Compound	Case	Method	Remark	Result
ScF3(100) at its fivefold site	ligand transfer F* + SiCl2(CH3)2 → Cl* + SiFCl(CH3)2, which hands Cl to a top Sc atom (originally bonded to 5 F), A = 1.62 nm² per surface cell	transition-state theory on ωB97M-V//r²SCAN+rVV10	r2SCAN+rVV10 missed its lab check on barriers	log10 of the gas-surface reaction rate per open site in s⁻¹ at 1 Torr and 150 °C, gas phase as the initial state 2.4; log10 of the gas-surface reaction rate per open site in s⁻¹ at 1 Torr and 250 °C, gas phase as the initial state 1.7; log10 of the gas-surface reaction rate per open site in s⁻¹ at 1 Torr and 350 °C, gas phase as the initial state 1.3; log10 k (k in s⁻¹) at 150 °C, starting from the adsorbed state 4.0; log10 k (k in s⁻¹) at 250 °C, starting from the adsorbed state 5.3; log10 k (k in s⁻¹) at 350 °C, starting from the adsorbed state 6.2
Σ67 (776)[1-10] symmetric tilt grain boundary in bcc W	-	DFT (PBEsol)	the same calculation in r2SCAN missed its lab check	σGB (grain boundary energy) 2.596 J/m^2
cubic Y2O3	vacancy-assisted diffusion of substitutional F on O sites, path: the lowest for long-range travel, charge +1	DFT (PBEsol)	a rival form or path lies close; not checked against measurements	migration volume ΔVm = ∂Em/∂P -0.6 Å³; dE_m/dε for in-plane biaxial strain, (001) plane (ε > 0 in tension, min. over orientations) -98 meV/%; dE_m/dε for in-plane biaxial strain, (001) plane (ε > 0 in tension, max. over orientations) 60 meV/%; min. dE_m/dε over orientations (uniaxial stress ∥ [110], tensile ε > 0) -66 meV/%; largest (most positive) strain coefficient of the migration energy among orientations, under uniaxial tension along [110] 44 meV/%
adsorbed AlCl3 on amorphous Ta2O5 at an OH coverage of 4.7 groups per nm²	undissociated, 0.79 molecules/nm²	r²SCAN+rVV10	partly dissociated, with a bond stretched by over 18%; one small patch, and a learned potential made the glass; the surface is metastable, as it has a lower form	Bader charge on the adsorbate (net, positive for electron loss) 0.15 e; VL shift upon adsorption 0.95 eV
Si vacancy near the interface of SiO2 on 4H-SiC(11-20)	at a depth of 6.8 Å in the 4H-SiC from interface 2, site bound to 4 C	r2SCAN meta-GGA	one site in one model; the same calculation in HSE06 missed its lab check	effective Hubbard correlation energy U of the defect at charge -2 0.27 eV; effective Hubbard correlation energy U of the defect at charge -3 0.50 eV
H-passivated Si(111)	reaction SiHCl3(g) + H* → SiHCl2* + HCl(g) (exchange with a surface group; the two bonds swap partners) at a surface Si atom, lateral cell size 1.15 nm²	r²SCAN+rVV10	-	Si-Si distance at the transition state (a bond that the reaction forms) 2.60 Å; TS bond length of the new Cl-H bond 1.75 Å; TS bond length of the scissile Si-Cl bond 2.66 Å; TS bond length of the scissile Si-H bond 1.78 Å; lower bound on the imaginary frequency of the transition state 701 cm^-1
Y-substituted wurtzite ZnO (cation-site fraction 8.33%) with compensating cation vacancies (cation-site fraction 4.17%)	fully relaxed Zn42Y4O48 supercell, one special quasi-random structure	r²SCAN+rVV10	-	average QTAIM atomic charge of Zn 1.28 e; average QTAIM atomic charge of Y 2.21 e; average QTAIM atomic charge of O -1.30 e
ligand redistribution GeCl4(g) + SiH2I2(g) → GeCl3I(g) + SiH2ClI(g)	-	PW6B95-D3(BJ)//ωB97X-D3(BJ)	not checked against measurements	activation enthalpy ΔH‡ at 298 K for the singlet pathway from isolated reactants 131.5 kJ mol⁻¹
Sn-doped rutile TiO2 (1 Sn replacing Ti in 8 formula units)	coherent (101) epitaxy on RuO2, no misfit relaxation, film symmetry P-1	r²SCAN+rVV10	not checked against measurements; for one orientation of the dopants	O-projected weight of the valence band edge 0.99; Ti character of the CBM 0.93; O character of the CBM 0.06
atomic Ru adsorbed on Ru/Si-terminated CsCl-type RuSi(110)	-	rev-vdW-DF2	-	shortest Ru–Si bond length between adsorbate and surface 2.26 Å; minimum Ru-Ru bond length between adsorbate and surface 2.63 Å
H⁻ formation from gaseous InH2Br by electron-induced ion-pair dissociation, leaving InHBr⁺	-	r²SCAN-D4//ωB97X-D3(BJ)	not checked against measurements	Eth (thermochemical, 0 K) 9.46 eV
6-atom rhodium nucleus on the surface of monolayer WS2	lowest-energy flat-lying configuration	r²SCAN+rVV10	the flat form isn't level	smallest Rh-Rh separation within the cluster 2.49 Å; d_min(S_surf) 2.20 Å; total Bader charge of the cluster 0.55 e; sum of the Hirshfeld spin moments of the cluster atoms 3.3 μB; adhesion energy from a single-point free-cluster reference at the supported geometry (positive if bound) 8.11 eV
the gas-phase dissociative ionization e⁻ + GaMe3(C2H4) → GaMe3⁺ + C2H4 + 2 e⁻	-	ωB97M-V//ωB97X-D3(BJ)	not checked against measurements	Eth (thermochemical, 0 K) 8.79 eV
surface reaction cyclo[C(CH3)CH2CH2CH2CH2](ads) → cyclo[C(CH3)CH2CH2CH2CH](ads) + H(ads) on Pt(111)	-	rev-vdW-DF2	this method missed its lab check	reaction barrier measured from the adsorbed reactant 0.52 eV
gaseous AlH2(NiPr2)	name: (diisopropylamido)dihydridoaluminium	B2GP-PLYP-D3(BJ)//ωB97X-D3(BJ)	not checked against measurements	adiabatic IE 7.59 eV
(10-10) face of AlN whose topmost Al atoms each carry one NH2 and whose topmost N atoms each carry one H	band of the N-H stretch of weakly hydrogen-bonded NH bonded to three Al (6 modes per cell), A_cell = 0.9 nm²	DFT (PBEsol)	not checked against measurements; rough, from few k-points	per-cell infrared absorption intensity summed over x and y in the surface plane 1700 km/mol
two-atom system of uncharged V and Nb in free space	lowest electronic state found, unrestricted calculation	scalar-relativistic CCSD(T)	unlike r2SCAN's	twice the total spin projection (2S_z) at 1.5 Å 0.00
bare hexagonal La2O3(0001)	Mo atom (in ClMoO2; bonded to 2 O and Cl, and to 2 O of the surface) of the adsorbed product of the step MoO2Cl2 → MoO2Cl* + Cl*, coverage 0.83 per nm²	PBEsol ΔSCF on r²SCAN+rVV10 geometries	its lab check passed, but had no case like this; its calibration, in a metal, may not carry over; the product may have lower forms; a little less sure, as it converged slowly; functionals disagree widely; less sure for a transition metal in a compound	Mo 3d5/2 XPS binding energy referred to the vacuum level of the surface before adsorption and calibrated to a single measured peak 235.78 eV
additional tantalum atom in the amorphous Ta50C25N25 matrix	starting positions at the largest voids, after relaxation, mean over sites	RPBE on r²SCAN geometries	not checked against measurements; a learned potential made the glass; the glass settled further at some sites	E_sol (ref. bulk Ta) -0.19 eV
α-GaN	substitutional S on the N site adjacent to a F interstitial, charge 0, atom: F with 3 Ga at 1.98 to 2.07 Å, 1 S at 2.34 Å and 5 N at 2.35 to 2.45 Å, part of the defect	PBEsol ΔSCF on r²SCAN geometries	such values missed their lab check, which had only other elements	F 1s BE shift referenced to the fluorine-on-nitrogen defect with charge +2 -3.01 eV
melt-quenched amorphous InGaZnO4 (quench rate 270 K/ps)	Zn atom (bonded to 5 O at 1.95 to 2.43 Å), pristine, quenched model 4	r²SCAN with semicore states	such values missed their lab check; a learned potential made the glass	⁶⁷Zn NMR quadrupolar coupling parameter C_Q -22.6 MHz
gas-phase dissociative ionization e⁻ + SnMe3(NCO) → SnMe2(NCO)⁺ + CH3 + 2 e⁻	-	r²SCAN-D4//ωB97X-D3(BJ)	not checked against measurements	Eth (thermochemical, 0 K) 9.68 eV
free-standing HfO2 slab (parent phase: polar orthorhombic Pca21, orientation: (100), cation layers: 6)	polar axis: c, adsorbed HF: 2 per face, cell area: 25 Å²	r²SCAN+rVV10	not checked against measurements	bulk-referenced out-of-plane strain between cation planes 1 and 2 (labeled from the surface, two-face average) 0.4 %; bulk-referenced out-of-plane strain between cation planes 2 and 3 (labeled from the surface, two-face average) 0.0 %; bulk-referenced out-of-plane strain between cation planes 3 and 4 (labeled from the surface, two-face average) 0.0 %
amorphous mixed oxide of indium, gallium and zinc in the atomic proportions 1:4:1	Zn atom (neighbours O at 1.92, 1.94, 2.03 and 2.40 Å; nearest metal Ga at 2.94 Å; 2.0 Å from the defect) at an O vacancy (charge +1; the missing O was bonded to 1 In, 2 Ga and 1 Zn; nearest metals Ga at 1.7 Å, Zn at 2.0 Å, Ga at 2.3 Å, In at 2.4 Å and Ga at 3.5 Å)	HSE06 on r²SCAN geometries	a learned potential made the glass; this form is never the stable one in HSE06	integrated s spin density within the atom's PAW sphere 0.018 electrons; spin-up minus spin-down p occupancy of the atom's PAW sphere 0.033 electrons; d spin density integrated over the atom's PAW sphere 0.013 electrons